Computed values

At the r²SCAN+D3(BJ) level, a neutral S vacancy (site 3 of 6) in Mo3VS6Se2 (space group P3m1) (36-atom cell) shows a density of states N(E) averaged over approximately E_F ± 0.4 eV of 0.171 states/eV per atom, a spin polarisation in the vicinity of the Fermi level of -30.86 %, a total spin magnetic moment of the cell of 2.784 μB and a largest local magnetic moment (spin contribution) of 0.942 μB.